DFT results

Within r2SCAN+rVV10, SnBiCsSe₄ (space group P2₁/m, no. 11) is found to have a distance to the convex hull of 36 meV/atom, a cohesive energy (E_coh) of 3.22 eV atom⁻¹, a crystal density of 5.50 g/cm³ and a ΔE_f with SOC of -0.662 eV atom⁻¹.
BiPdCa (space group Pnma, no. 62) was studied in r2SCAN, where its plasma energy equals 3.56 eV, its RMS Fermi velocity equals 4.91 ×10⁵ m/s, its product of resistivity and mean free path equals 20.3 ×10⁻¹⁶ Ω m², its smallest principal plasma frequency equals 3.10 eV, its maximum plasma energy ħω_p equals 4.20 eV and its product of resistivity and electron mean free path along the most favourable axis equals 14.3 ×10⁻¹⁶ Ω m².
Within r2SCAN+rVV10, Ba2OBr2 (space group Ibam) is found to have an electron effective mass m* of 0.58 m0.
Within r2SCAN+U, VMg₂Tl₃F₉ (space group P-3m1, no. 164) is found to have a m_e* (DOS) of 0.67 m0, a conduction band effective density of states N_c at 300 K of 1.4e+19 per cm³, an energy separation to the next conduction band of the same spin of 1.14 eV, an opposite-spin CB edge relative to the overall CB minimum of 0.08 eV, a density of states effective mass of holes of 32 m0 and a VB effective density of states at 300 K of 4.6e+21 per cm³.